{"compound": "magnesium zirconium nitride (MgZrN2)", "space_group": "I41/amd, tetragonal", "method": "Boltzmann equation in the hybrid HSE06", "share of the lattice thermal conductivity that is tunnelling between modes at 300 K by the Boltzmann equation in HSE06 [%]": 3.59, "ratio of the best direction's lattice thermal conductivity to the worst's at 300 K by the Boltzmann equation in HSE06": 1.23, "lattice thermal conductivity in its worst direction at 300 K by the Boltzmann equation in HSE06 [W/(m K)]": 11.03, "mean width of the phonons, as a share of their frequency, at 300 K by the Boltzmann equation in HSE06 [%]": 1.72, "mean lattice thermal conductivity in HSE06 at 300 K [W/(m K)]": 12.7}
{"compound": "zinc scandium oxide (ZnSc2O4)", "space_group": "Fd-3m, cubic", "method": "Boltzmann equation in the hybrid HSE06", "share of the lattice thermal conductivity that is tunnelling between modes at 300 K by the Boltzmann equation in HSE06 [%]": 3.77, "ratio of the best direction's lattice thermal conductivity to the worst's at 300 K by the Boltzmann equation in HSE06": 1.00, "lattice thermal conductivity in its worst direction at 300 K by the Boltzmann equation in HSE06 [W/(m K)]": 15.17, "mean width of the phonons, as a share of their frequency, in HSE06 at 300 K [%]": 1.7, "mean lattice thermal conductivity at 300 K by the Boltzmann equation in HSE06 [W/(m K)]": 15.17}
{"compound": "magnesium manganese telluride (MgMnTe2)", "space_group": "P-4m2, tetragonal", "method": "Boltzmann equation in the hybrid HSE06", "share of the lattice thermal conductivity that is tunnelling between modes at 300 K by the Boltzmann equation in HSE06 [%]": 0.42, "mean width of the phonons, as a share of their frequency, at 300 K by the Boltzmann equation in HSE06 [%]": 0.99}
{"compound": "YZnPO", "space_group": "R-3m, rhombohedral", "method": "Boltzmann equation in the hybrid HSE06", "share of the lattice thermal conductivity that is tunnelling between modes at 300 K by the Boltzmann equation in HSE06 [%]": 2.71, "ratio of the best direction's lattice thermal conductivity to the worst's at 300 K by the Boltzmann equation in HSE06": 1.44, "lattice thermal conductivity in its worst direction at 300 K by the Boltzmann equation in HSE06 [W/(m K)]": 6.07, "mean width of the phonons, as a share of their frequency, at 300 K by the Boltzmann equation in HSE06 [%]": 2.25, "mean lattice thermal conductivity in HSE06 at 300 K [W/(m K)]": 7.84}
{"compound": "ZnAlON", "space_group": "Pmc21, orthorhombic", "method": "Boltzmann equation in the hybrid HSE06", "share of the lattice thermal conductivity that is tunnelling between modes at 300 K by the Boltzmann equation in HSE06 [%]": 0.62, "ratio of the best direction's lattice thermal conductivity to the worst's at 300 K by the Boltzmann equation in HSE06": 1.31, "lattice thermal conductivity in its worst direction at 300 K by the Boltzmann equation in HSE06 [W/(m K)]": 22.86, "mean width of the phonons, as a share of their frequency, at 300 K by the Boltzmann equation in HSE06 [%]": 1.04, "mean lattice thermal conductivity in HSE06 at 300 K [W/(m K)]": 26.5}
{"compound": "copper beryllium tin telluride (Cu2BeSnTe4)", "space_group": "I-4, tetragonal", "method": "Boltzmann equation in the hybrid HSE06", "share of the lattice thermal conductivity that is tunnelling between modes at 300 K by the Boltzmann equation in HSE06 [%]": 0.77, "ratio of the best direction's lattice thermal conductivity to the worst's at 300 K by the Boltzmann equation in HSE06": 1.09, "lattice thermal conductivity in its worst direction at 300 K by the Boltzmann equation in HSE06 [W/(m K)]": 7.63, "mean width of the phonons, as a share of their frequency, in HSE06 at 300 K [%]": 1.2, "mean lattice thermal conductivity in HSE06 at 300 K [W/(m K)]": 8.1}
{"compound": "MgScO(BO3)", "space_group": "Pnma", "method": "Boltzmann equation in the hybrid HSE06", "share of the lattice thermal conductivity that is tunnelling between modes at 300 K by the Boltzmann equation in HSE06 [%]": 12.80, "mean width of the phonons, as a share of their frequency, in HSE06 at 300 K [%]": 3.1, "mean lattice thermal conductivity at 300 K by the Boltzmann equation in HSE06 [W/(m K)]": 5.26}
{"compound": "lutetium carbodiimide", "space_group": "R-3c, rhombohedral", "method": "Boltzmann equation in the hybrid HSE06", "share of the lattice thermal conductivity that is tunnelling between modes at 300 K by the Boltzmann equation in HSE06 [%]": 7.72, "ratio of the best direction's lattice thermal conductivity to the worst's at 300 K by the Boltzmann equation in HSE06": 1.65, "lattice thermal conductivity in its worst direction at 300 K by the Boltzmann equation in HSE06 [W/(m K)]": 3.34, "mean width of the phonons, as a share of their frequency, at 300 K by the Boltzmann equation in HSE06 [%]": 2.41, "mean lattice thermal conductivity at 300 K by the Boltzmann equation in HSE06 [W/(m K)]": 4.07, "mean lattice thermal conductivity in HSE06 at 300 K in grains of 20 nm [W/(m K)]": 1.97}
{"compound": "nickel pyrovanadate", "space_group": "P21/c, monoclinic", "method": "Boltzmann equation in the hybrid HSE06", "share of the lattice thermal conductivity that is tunnelling between modes at 300 K by the Boltzmann equation in HSE06 [%]": 7.21, "mean width of the phonons, as a share of their frequency, at 300 K by the Boltzmann equation in HSE06 [%]": 1.64}
{"compound": "magnesium cadmium sulfide (Mg4CdS5)", "space_group": "R3m, rhombohedral", "method": "Boltzmann equation in the hybrid HSE06", "share of the lattice thermal conductivity that is tunnelling between modes at 300 K by the Boltzmann equation in HSE06 [%]": 0.96, "ratio of the best direction's lattice thermal conductivity to the worst's at 300 K by the Boltzmann equation in HSE06": 3.54, "lattice thermal conductivity in its worst direction at 300 K by the Boltzmann equation in HSE06 [W/(m K)]": 5.41, "mean width of the phonons, as a share of their frequency, in HSE06 at 300 K [%]": 0.9, "mean lattice thermal conductivity at 300 K by the Boltzmann equation in HSE06 [W/(m K)]": 14.56}
{"compound": "SrHfGeO5", "space_group": "C2/c, monoclinic", "method": "Boltzmann equation in the hybrid HSE06", "share of the lattice thermal conductivity that is tunnelling between modes at 300 K by the Boltzmann equation in HSE06 [%]": 13.05, "ratio of the lattice thermal conductivity in HSE06 at 300 K in the best direction to that in the worst": 1.57, "lattice thermal conductivity in HSE06 at 300 K in the worst direction [W/(m K)]": 2.45, "mean width of the phonons, as a share of their frequency, in HSE06 at 300 K [%]": 3.0, "mean lattice thermal conductivity at 300 K by the Boltzmann equation in HSE06 [W/(m K)]": 2.94}
{"compound": "thulium copper oxide (TmCuO2)", "space_group": "R-3m, rhombohedral", "method": "Boltzmann equation in the hybrid HSE06", "share of the lattice thermal conductivity that is tunnelling between modes at 300 K by the Boltzmann equation in HSE06 [%]": 0.00, "ratio of the best direction's lattice thermal conductivity to the worst's at 300 K by the Boltzmann equation in HSE06": 1.51, "lattice thermal conductivity in its worst direction at 300 K by the Boltzmann equation in HSE06 [W/(m K)]": 22.54, "mean width of the phonons, as a share of their frequency, at 300 K by the Boltzmann equation in HSE06 [%]": 1.30, "mean lattice thermal conductivity at 300 K by the Boltzmann equation in HSE06 [W/(m K)]": 26.34, "mean lattice thermal conductivity in HSE06 at 300 K in grains of 20 nm [W/(m K)]": 5.13}
{"compound": "spinel CoCr2O4", "space_group": "Fd-3m", "method": "Boltzmann equation in the hybrid HSE06", "share of the lattice thermal conductivity that is tunnelling between modes at 300 K by the Boltzmann equation in HSE06 [%]": 1.12, "mean width of the phonons, as a share of their frequency, at 300 K by the Boltzmann equation in HSE06 [%]": 0.45}
{"compound": "zinc metagermanate ilmenite", "method": "Boltzmann equation in the hybrid HSE06", "share of the lattice thermal conductivity that is tunnelling between modes at 300 K by the Boltzmann equation in HSE06 [%]": 4.26, "ratio of the best direction's lattice thermal conductivity to the worst's at 300 K by the Boltzmann equation in HSE06": 1.59, "lattice thermal conductivity in its worst direction at 300 K by the Boltzmann equation in HSE06 [W/(m K)]": 6.38, "mean width of the phonons, as a share of their frequency, at 300 K by the Boltzmann equation in HSE06 [%]": 1.85, "mean lattice thermal conductivity in HSE06 at 300 K [W/(m K)]": 8.91}
{"compound": "monoclinic vanadium sesquioxide", "method": "Boltzmann equation in the hybrid HSE06", "share of the lattice thermal conductivity that is tunnelling between modes at 300 K by the Boltzmann equation in HSE06 [%]": 1.65, "mean width of the phonons, as a share of their frequency, in HSE06 at 300 K [%]": 1.0}
{"compound": "barium lanthanum copper sulfide (BaLaCuS3)", "space_group": "Pnma, orthorhombic", "method": "Boltzmann equation in the hybrid HSE06", "share of the lattice thermal conductivity that is tunnelling between modes at 300 K by the Boltzmann equation in HSE06 [%]": 12.05, "ratio of the best direction's lattice thermal conductivity to the worst's at 300 K by the Boltzmann equation in HSE06": 1.41, "lattice thermal conductivity in HSE06 at 300 K in the worst direction [W/(m K)]": 1.61, "mean width of the phonons, as a share of their frequency, at 300 K by the Boltzmann equation in HSE06 [%]": 3.70, "mean lattice thermal conductivity at 300 K by the Boltzmann equation in HSE06 [W/(m K)]": 1.87}